Calculated properties

| Formula | Symmetry | System | Functional | Remark | Result | lab value |
|---|---|---|---|---|---|---|
| tetragonal SrAg2Al2 | I4/mmm | - | revPBE | - | formation energy -0.28 eV/atom | - |
| rhombohedral Ti3VWC5 | R3m | +1.5% shear, axes [0001] and [1-100] | DFT (PBE) | - | D(E) averaged from about 0.2 eV below to about 0.2 eV above EF 0.401 states/eV per atom; strain-induced change in total energy 1.472 meV/atom; shear stress 3.128 GPa | - |
| Ti3Pd3GeSi2 | P-62m | - | PET-OMat-S (machine-learned potential) | without LO-TO splitting | highest-frequency Γ mode without LO–TO splitting 369 cm⁻¹ | - |
| TiO2 | P6222 | - | DFT (PBEsol) | - | K0 80 GPa | TiO2 (rutile, P42/mnm): bulk modulus = 206 GPa |
| monoclinic ordered GaSbSe1.5Te1.5 | C2/m | - | DFT (PBEsol) | - | formation energy -0.21 eV/atom | - |
| Pt3TeS2Se3 | - | sheet | DFT (PBEsol) | - | a-axis length 6.375 Å; nearest-neighbor distance averaged over all atoms 2.456 Å; vertical height h between the lowest and highest atoms 2.795 Å; minimum first-shell coordination distance d_min of S 2.396 Å; longest S–X distance (X = first-shell neighbor) 2.396 Å | - |
| cubic SrSnO3 | Pm-3m | on the lattice of CaSnO3 | r2SCAN meta-GGA | - | calculated band gap 2.65 eV | unstrained SrSnO3 (Pnma): band gap = 4.0 eV (approximate value) |
| tetragonal ordered In0.5Ga0.5YN2 | P-42m | (100) biaxial strain, ε = +1.5% | DFT (PBE) | - | c-axis length 5.036 Å; crystal density 5.369 g/cm3; nearest-neighbor distance averaged over all atoms 2.118 Å; minimum first-shell coordination distance d_min of Y 2.251 Å; longest Y–X distance (X = first-shell neighbor) 2.252 Å; strain perpendicular to the (100) plane -2.177 % | - |
| CaGa2S4 | Cccm | -0.75% uniaxial strain along [100] | DFT (PBEsol) | - | electron effective mass m* 0.46 m_0 | - |
| Zr2SnC MAX phase | P6_3/mmc | - | PET-OMat-S (machine-learned potential) | - | volume per atom 18.2 Å³/atom | - |
| orthorhombic MnFeNi2 | Imm2 | - | MEAM (force field) | - | K0 167 GPa | - |
| cubic LiMgPtSn | F-43m | - | vdW-DF-cx | - | K0 88 GPa | - |